First-principles data

formation of 2 NH2* from N2H4* on Rh(111) at a precoverage of 9.9 CO nm⁻², simulation cell of 1.01 nm² in the surface plane by harmonic transition-state theory on optB88-vdW//rev-vdW-DF2 (remark: the same calculation in rev-vdW-DF2 missed its lab check on clean surfaces' barriers; any barrier to entering the layer is left out) -> log10 of the reactive sticking probability at 300 °C, assuming no blocking by the layer 0.0
Al(CH3CH(CH2)CH3)2(C5H5)_ads → Al(CH3CH(CH2)CH3)2_ads + C5H5_ads on the Al-terminated Ni2Al3 (10-11) surface by rev-vdW-DF2 (remark: this method puts whole depositions too far uphill; an adsorbate's ring lies on the surface, and has nearly left its metal) -> ΔEr (each adsorbed species calculated separately) -0.61 eV
CH3CH2I* → CH2CH2I* + H* on Mo(110) already carrying 1.8 × 10¹⁴ CH2CHCHCH2/cm², simulation cell of 1.12 nm² in the surface plane by harmonic transition-state theory on RPBE//rev-vdW-DF2 (remark: the layer has a lower arrangement that the search missed; the saddle is mainly another motion than the bond's breaking; further bonds break past the saddle) -> log10 of the forward rate coefficient in s⁻¹ at 200 °C 10.4, log10 of the forward rate coefficient in s⁻¹ at 300 °C 10.9, log10 of the forward rate coefficient in s⁻¹ at 400 °C 11.2
tetragonal strontium titanium oxide, Ni substituting for Ti, charge 0, atom: Sr with 12 O at 2.68 to 2.87 Å and 1 Ni at 3.33 Å, 3.3 Å from the defect by HSE06 ΔSCF on r²SCAN geometries (remark: such values missed their lab check, which had only other elements) -> Sr 3d binding energy shift with respect to the pristine bulk -0.06 eV
amorphous phase of In-Ga-Zn-O with 1:3:6 cation stoichiometry, O atom (bonded to 2 Ga and 1 Zn at 1.83 to 1.99 Å), undefected host, quenched structure no. 7 by HSE06 on r²SCAN geometries (remark: such values missed their lab check; a learned potential made the glass) -> C_Q(¹⁷O) 5.54 MHz
wurtzite gallium(III) nitride in P63mc, no. 186, missing Ga atom complexed with Sc substituting for Ga, charge -1, spin 1, about Cs symmetry, nucleus: Ga with 4 N at 1.92 to 1.95 Å, 1.92 Å from the atom with the most spin, mean of 2 alike by PBEsol on HSE06 geometries (remark: the isotropic part lacks core polarization) -> A_iso(⁶⁹Ga) -41.8 MHz, Ga-69 dipolar hyperfine constant A_dip (A∥ = A_iso + 2A_dip) 0.69 MHz
RuAl(110) with 4.0 Cl per nm² on its terrace, etch step *RuCl + *Cl → RuCl2(g) (the Ru is an adatom, and takes Cl from the terrace), lateral cell area of 1.00 nm² by r²SCAN+rVV10 (remark: its electronic state is in doubt; r2SCAN+rVV10's magnetism here may be an artefact; the open-shell product is less sure) -> ZPE correction to the reaction energy with products fully separated -0.05 eV
SiO2(101) (α-cristobalite, 4.9 single silanols/nm²), band of the O-H stretch of weakly hydrogen-bonded OH bonded to Si (2 modes per cell) at the reacting site after the step Al-O-H* + HfCl4 → Al-O-HfCl3* + HCl (earlier: AlMe3 monomer binds at O-H and loses Me as CH4, then H2O replaces the grafted group's Me with OH, releasing CH4 (twice)), lateral cell size 1.6 nm² by GGA-PBEsol (remark: the product may have lower forms) -> average length of the stretching bonds 0.981 Å
the reaction Hf(CH3O)(MeCp)(CH3)* → Hf(CH3O)(CH3)* + (MeCp)* on Si-terminated HfSi(210) (axes b < c < a) by RPBE//rev-vdW-DF2 (remark: this method puts whole depositions too far uphill) -> ΔEr (each adsorbed species calculated separately) 0.99 eV
cubic ordered Ga0.875Al0.125As in F-43m, no. 216, Cr substituting for Ga, ordered compound, not a random alloy, Wyckoff site 4a, 4 × As at d_avg = 2.46 Å by HSE (remark: spin-orbit coupling matters here, and is left out; less sure for a partly filled d or f shell; this method missed its lab check) -> (0/+) defect level above the top of the valence band 0.16 eV, (0/+) defect level below the bottom of the conduction band 1.32 eV, (-/0) defect level above the top of the valence band 0.67 eV, (-/0) defect level below the bottom of the conduction band 0.82 eV
third activated complex of the reaction in which an aqueous HF2⁻ ion breaks the germanium–silicon bond of the SiGe model compound Ge(OH)F2-SiH3, 3 further explicit waters, etchant at 1 mol/L, associative path; at this point: Ge-Si breaks and H transfer by B3LYP-D4/C-PCM -> r(Ge–Si_leaving) 3.218 Å, magnitude of the imaginary vibrational frequency 844 cm^-1
reaction Co(iPr-dad)2* → Co(CH3CH(CH3)NCHCNCH(CH3)CH3)(iPr-dad)* + H* on Co/Si-terminated CoSi(100) precovered with 20.5 Co per nm², 1.56 nm² cell, iPr-dad: 1,4-diisopropyl-1,4-diazabutadiene by RPBE//rev-vdW-DF2 (remark: the surface itself rearranges; may include the slab's own magnetism; DFT didn't follow the whole path; it binds differently on the clean surface) -> transition-state destabilisation relative to the clean surface, both energies referenced to the gas (positive = less stable) -0.55 eV
amorphous In-Ga-Zn oxide (In:Ga:Zn = 4:1:1), In atom (bonded to 4 O at 2.00 to 2.10 Å), defect-free, quenched sample 7 by HSE06 on r²SCAN geometries (remark: such values missed their lab check, which had only other elements; a learned potential made the glass) -> C_Q (e²qQ/h) of ¹¹⁵In 212 MHz
orthorhombic antimony(III) selenide in Pnma, no. 62, Ba substituting for Sb, 4c Wyckoff site, 6-fold coordinated by selenium at 2.95 Å on average, optimal growth conditions for incorporation, barium and antimony chemical potentials of -5.14 and -0.71 eV relative to the pure elements by r²SCAN+rVV10 with HSE06 band edges (remark: not checked against measurements) -> energy of formation for net charge +1 with the electron chemical potential at the VBM 0.68 eV, energy of formation for net charge -1 with the electron chemical potential at the VBM 1.23 eV, E_form (EF at midgap) 0.53 eV
the aqueous cleavage of the Si-O bond of SiF3-OSiH3 (a cluster model of SiO2) by acid hydrolysis with H3O⁺, 2 further explicit waters, etchant at 1 mol/L, associative path by ωB97M-V/C-PCM//B3LYP-D4 (remark: this method missed its lab check; in ωB97M-V/SMD it lies below a neighboring minimum, so is no barrier from that side; probably too high, as the hydronium must stay beside the bond) -> relative Gibbs energy of TS3 (Si-O scission, 25 °C, separated reactants = 0) 69.0 kJ/mol
monoclinic HfO2 in P21/c, Tc on Hf's site, charge +1, spin 1, about C1 symmetry, nucleus: Hf with 7 O at 2.03 to 2.24 Å, 3.41 Å from the atom with the most spin by DD-PBE0 on HSE06 geometries (remark: hardly checked against measurements for such a metal; the isotropic part lacks core polarization) -> Hf-177 isotropic HFCC 8.71 MHz, ¹⁷⁷Hf anisotropic hyperfine parameter b (A∥ = a + 2b) 0.63 MHz
non-crystalline In-Zn oxide of metal composition In:Zn = 2:1, O atom (bonded to 3 In and 1 Zn; 2.72 Å from the defect) at interstitial H (charge -1; as H on metal; nearest metals In at 1.8 Å, In at 1.9 Å, Zn at 2.6 Å, In at 3.2 Å and Zn at 3.5 Å) by r²SCAN (remark: not checked against measurements; a learned potential made the glass; usually not the lowest form at this charge; without the cell's charged background, about 0.2 eV higher per unit of positive charge; with the core hole its sign may differ) -> initial-state O 1s binding energy relative to the average for oxygen in the defect-free film 0.19 eV, initial-state ΔBE(O 1s) vs. the same atom without the defect 0.05 eV
cation-codoped polar orthorhombic HfO2 containing Al (6.25% of cation sites) and Mo (3.12% of cation sites), zero stress, one Hf29Al2MoO64 SQS supercell, coherent switching path through the t-phase by HSE06 on r²SCAN+rVV10 geometries (remark: the tetragonal structure is distorted) -> computed energy gap (at the transition state) 3.43 eV
the reaction AlCl3* → AlCl2* + Cl* on Al/Ir-terminated IrAl(110) precovered with 2.9 CH2CHCH2 per nm², 1.02 nm² cell by rev-vdW-DF2 (remark: the saddle has no imaginary mode on a rigid slab) -> Al-Cl separation at the saddle point for the dissociating bond 3.52 Å, Bader charge on the adsorbate in the transition state (net) -0.02 e, E_ZPE(TS) − E_ZPE(IS) -0.01 eV
cubic magnesia in Fm-3m, no. 225, (111) cleavage, complementary O- and Mg-terminated surfaces, initial interplanar distance 1.21 Å at the cleavage plane by r²SCAN (remark: on a k-mesh that may miss the band edges) -> computed Eg with the two halves rigidly pulled apart by 1.4 Å 0.00 eV, computed Eg with the two halves rigidly pulled apart by 1.9 Å 0.00 eV, computed Eg with the two halves rigidly pulled apart by 2.6 Å 0.00 eV, computed Eg with the two halves rigidly pulled apart by 3.6 Å 0.00 eV
AbC CaB-stacked PtSSe on SnS2, with PtSSe ordered Se-Pt-S from the bottom, stacking order: bottom → top, anions: uppercase, in-plane lattices: strained to match by optB86b-vdW (remark: not checked against measurements; sensitive to the choice of valence shells) -> interlayer sliding energy measured from the AbC AbC registry 87.12 meV per unit cell, spacing of the atomic planes bounding the van der Waals gap 3.710 Å
the reaction SiCl2I* → SiClI* + Cl* on Si/Ti-terminated Ti5Si3(0001) by rev-vdW-DF2 (remark: not checked against measurements; the program warned about an electronic state) -> ΔEr (each adsorbed species calculated separately) -1.48 eV
alpha-gallia, interstitial Ar atom, μi = μi(pure element) for every species by r²SCAN with HSE06 band edges (remark: a lower state may be missing; not checked against measurements) -> E_form (EF at midgap) 9.43 eV, energetically most favorable charge state, Fermi level halfway between VBM and CBM 2 e
W(110) with its terrace covered by 0.9 F per nm², etch step *WO + *F → WOF(g) (the W is an adatom, and takes F from the terrace), lateral cell area of 1.13 nm² by r²SCAN+rVV10 (remark: not checked against measurements) -> ΔEr to the lowest-energy adsorbed product found -1.03 eV